Relaxed structures from a DFT study of the aqueous equilibrium [Ir(H2O)6]³⁺ + C3H4N2 ⇌ [Ir(C3H4N2)(H2O)5]³⁺ + H2O; ligand, in any protonation state: imidazole

They can include metastable forms and fragments. Learned potentials proposed many of the starting structures.

A dissolved species (3 C, 14 H, 1 Ir, 2 N and 5 O atoms, charge +3, singlet), relaxed in B3LYP-D4 in a continuum of water:
25
pbc="F F F"
Ir 0.678 0.49 0.456
C -1.817 -1.97 -1.85
C -0.611 -1.38 -1.581
N -0.753 -0.619 -0.431
C -2.015 -0.743 -0.016
N -2.675 -1.554 -0.858
H -2.131 -2.636 -2.648
H 0.334 -1.445 -2.112
H -2.45 -0.268 0.86
O 2.206 1.608 1.381
O -0.644 2.066 0.613
O 0.097 -0.13 2.336
O 1.978 -1.113 0.404
O 1.369 1.203 -1.351
H 2.424 2.44 0.923
H -0.234 2.865 0.995
H 0.037 -1.099 2.429
H 2.833 -0.906 0.828
H 1.957 0.579 -1.816
H -3.656 -1.814 -0.766
H 0.669 1.438 -1.989
H 2.016 1.851 2.305
H -0.77 0.222 2.614
H -1.039 2.347 -0.234
H 2.196 -1.432 -0.492

A dissolved species (3 C, 14 H, 1 Ir, 2 N and 5 O atoms, charge +3, singlet), relaxed in B3LYP-D4 in a continuum of water:
25
pbc="F F F"
Ir 0.017 0.083 -0.911
C 0.722 -0.55 3.175
C 1.148 -0.312 1.895
N 0.031 -0.246 1.078
C -1.045 -0.437 1.843
N -0.65 -0.623 3.112
H 1.269 -0.67 4.106
H 2.154 -0.188 1.504
H -2.078 -0.441 1.506
O 1.541 -1.289 -1.158
O -1.565 1.387 -0.686
O 0.032 0.396 -2.996
O 1.408 1.588 -0.676
O -1.33 -1.444 -1.232
H -1.278 -0.79 3.898
H 1.704 -1.496 -2.097
H 2.399 -0.993 -0.799
H -1.843 1.79 -1.53
H -1.389 2.13 -0.079
H 0.017 1.334 -3.259
H -0.72 -0.022 -3.455
H 1.166 2.256 -0.007
H 1.59 2.084 -1.496
H -1.072 -2.294 -0.828
H -2.229 -1.252 -0.907

A dissolved species (3 C, 14 H, 1 Ir, 2 N and 5 O atoms, charge +3, singlet), relaxed in B3LYP-D4 in a continuum of water:
25
pbc="F F F"
Ir 0.123 0.56 0.772
C -0.085 -2.092 -2.464
C 0.481 -1.637 -1.303
N -0.237 -0.528 -0.885
C -1.213 -0.316 -1.769
N -1.14 -1.25 -2.731
H 0.168 -2.928 -3.11
H 1.334 -2.012 -0.746
H -1.954 0.478 -1.728
O -1.901 0.602 1.186
O -0.154 2.299 -0.306
O 2.148 0.621 0.387
O 0.474 1.72 2.5
O 0.343 -1.132 1.928
H 1.118 -1.68 1.701
H 2.599 -0.242 0.438
H -0.031 3.106 0.229
H 1.363 2.12 2.52
H -2.115 1.039 2.031
H 0.436 2.396 -1.076
H -1.772 -1.314 -3.528
H 2.369 0.986 -0.49
H 0.395 1.213 3.328
H -0.426 -1.732 1.895
H -2.325 -0.276 1.221

A dissolved species (3 C, 14 H, 1 Ir, 2 N and 5 O atoms, charge +3, singlet), relaxed in B3LYP-D4 in a continuum of water:
25
pbc="F F F"
Ir 0.765 0.312 0.235
C -2.623 -1.285 -1.646
C -1.304 -0.92 -1.63
N -1.021 -0.391 -0.381
C -2.141 -0.435 0.342
N -3.121 -0.972 -0.402
H -3.238 -1.733 -2.422
H -0.548 -0.994 -2.407
H -2.254 -0.098 1.369
O 0.895 1.454 -1.479
O 2.653 1.043 0.823
O -0.203 1.865 1.188
O 0.628 -0.84 1.943
O 1.697 -1.257 -0.728
H -4.078 -1.12 -0.085
H 1.005 0.926 -2.293
H 1.645 2.077 -1.462
H 3.215 0.381 1.264
H 2.626 1.811 1.422
H -0.538 2.549 0.578
H 0.346 2.332 1.845
H 1.46 -0.869 2.451
H -0.058 -0.545 2.57
H 2.668 -1.168 -0.775
H 1.525 -2.125 -0.317

A dissolved species with 12 outer waters (3 C, 38 H, 1 Ir, 2 N and 17 O atoms, charge +3, singlet), relaxed in B3LYP-D4 in a continuum of water:
61
pbc="F F F"
Ir -0.187 0.357 0.528
C 0.717 -0.168 4.588
C 1.06 0.129 3.294
N -0.074 0.01 2.509
C -1.078 -0.354 3.304
N -0.626 -0.467 4.566
H 1.302 -0.187 5.503
H 2.019 0.418 2.877
H -2.103 -0.532 2.996
O 1.608 -0.646 0.309
O -1.972 1.367 0.815
O -0.274 0.736 -1.547
O 0.888 2.098 0.818
O -1.208 -1.421 0.221
H -1.194 -0.734 5.368
H 1.461 -1.619 0.478
H 1.976 -0.544 -0.618
H -2.697 1.086 0.183
H -1.844 2.345 0.692
H -0.432 1.691 -1.793
H -0.983 0.198 -1.988
H 0.303 2.892 0.73
H 1.64 2.214 0.144
H -0.635 -2.187 0.517
H -2.107 -1.495 0.663
O 3.402 -1.742 -3.989
H 2.98 -2.616 -4.009
H 3.345 -1.423 -4.904
O 2.829 2.378 -0.891
H 2.563 3.075 -1.531
H 2.814 1.542 -1.408
O 1.885 4.307 -2.692
H 2.254 4.261 -3.589
H 2.001 5.232 -2.42
O -0.611 3.302 -2.225
H 0.258 3.697 -2.484
H -1.219 3.477 -2.96
O -3.9 0.473 -0.776
H -3.46 0.026 -1.535
H -4.581 1.055 -1.144
O -1.113 3.841 0.358
H -1.032 3.86 -0.628
H -1.373 4.727 0.653
O -2.185 -0.938 -2.368
H -1.904 -1.538 -1.649
H -2.208 -1.464 -3.183
O 1.281 -5.364 -0.483
H 1.921 -5.241 -1.202
H 0.505 -5.759 -0.913
O 2.338 -0.043 -2.138
H 2.682 -0.657 -2.833
H 1.407 0.164 -2.352
O -3.704 -1.6 1.034
H -4.019 -0.851 0.481
H -3.97 -1.382 1.941
O 0.715 -3.069 0.897
H 0.843 -3.264 1.859
H 0.917 -3.897 0.397
O 1.109 -3.468 3.564
H 1.379 -2.608 3.928
H 0.289 -3.683 4.037
